{"formula": "gallium zinc oxide (amorphous, 2 Ga per 1 Zn)", "case": "O atom (bonded to 2 Ga and 1 Zn; 2.93 Å from the defect) at an O vacancy (charge +2; the missing O was bonded to 3 Ga; nearest metals Ga at 2.4 Å, Ga at 2.5 Å, Ga at 2.6 Å, Ga at 2.8 Å and Zn at 3.0 Å)", "xc": "r2SCAN", "remark": "such values missed their lab check; a learned potential made the glass; includes a lasting rearrangement of the glass", "NQCC C_Q for ¹⁷O [MHz]": 5.62, "electric-field-gradient (EFG) asymmetry η": 0.08}
{"formula": "ferroelectric orthorhombic HfO2", "case": "N–H defect pair (N_O–H_i), charge 0, at a 3-fold site of O, C1 symmetry, local vibrational mode: the 2nd highest of 3, a bend or wag of H across its bond to N", "xc": "PBEsol at r2SCAN's lattice", "harmonic wavenumber [cm-1]": 897}
{"formula": "Ru at the coincidence interface of Cu(111) with N-terminated WC-type TaN(0001)", "case": "most stable site, one solute atom per 0.66 nm², matched at 4:3 surface cells, rotated by 30°, TaN strained by -0.6% and -0.6%", "xc": "r2SCAN", "remark": "an idealized interface, with no sites tried inside the TaN", "r_min(Ru–N) measured from the solute [Å]": 2.05, "r_min(Ru–Cu) measured from the solute [Å]": 2.50, "Q_Bader(Ru solute) [e]": 0.32, "on-site moment of the Ru solute by Hirshfeld population analysis [Bohr magnetons]": 0.00, "Voronoi polyhedral volume of the Ru solute atom [Å3]": 11.0}
{"formula": "the reaction SiBrCl* → SiBr* + Cl* on Si-terminated Mo3Si(110)", "xc": "harmonic transition-state theory on rev-vdW-DF2", "remark": "this method missed its lab check on barriers", "log10 of the forward rate coefficient in s⁻¹ at 200 °C": 8.0, "log10 of the forward rate coefficient in s⁻¹ at 300 °C": 8.9, "log10 of the forward rate coefficient in s⁻¹ at 400 °C": 9.4, "log₁₀(k_−1/s⁻¹), reverse step, per site with θ = 1 for each reacting adsorbate, T = 300 °C": 9.3}
{"formula": "the gas-phase reaction RhH(PF3)4 → Rh(PF3)4 + H", "xc": "PBE0-D3(BJ)", "R(Rh-H_LG) in the reactant, LG = leaving group [Å]": 1.593, "total Mayer-Wiberg bond order to the leaving ligand": 0.52, "relaxed force constant of the cleaved bond, before cleavage [N/m]": 243, "net charge on the dissociating ligand in the undissociated reactant from Bader analysis [e]": -0.11, "vertical electronic dissociation energy (unrelaxed fragments) [kJ/mol]": 330}
{"formula": "Mo(C6H6)(a) → Mo(a) + C6H6(a) on the (110) face of molybdenum", "xc": "harmonic transition-state theory on optB88-vdW//rev-vdW-DF2", "remark": "the same calculation in rev-vdW-DF2 missed its lab check on barriers", "log10 of the forward rate coefficient in s⁻¹ at 200 °C": 9.4, "log10 of the forward rate coefficient in s⁻¹ at 300 °C": 10.0, "log10 of the forward rate coefficient in s⁻¹ at 400 °C": 10.5, "log₁₀(k_−1/s⁻¹), reverse step, per site with θ = 1 for each reacting adsorbate, T = 300 °C": 9.3}
{"formula": "O interstitial in an amorphous HfO2 stack between TiN(111) electrodes with 5.2 nm⁻² excess O", "case": "1.3 Å from the terminating plane of the electrode at interface 2, density per area 8.6×10¹³ cm⁻²", "xc": "HSE06", "remark": "one site in one model; the defect moves or rebonds away from this site; includes a wider rearrangement of the stack; run without spin; not checked against measurements", "E_f at the electrode's EF (O2 molecule reference) [eV]": -6.73}
{"formula": "second transition state in the aqueous cleavage of the Ge-O bond of Ge(OH)2F-OSiH3 (a cluster model of SiGe's oxide) by HCl", "case": "3 further explicit waters, etchant at 1 mol/L, its parts already together, associative path; at this point: H transfer", "xc": "B3LYP-D4/C-PCM", "d(Ge–O) for the bond to the leaving group [Å]": 1.955, "magnitude of the imaginary frequency ν‡ [cm-1]": 417}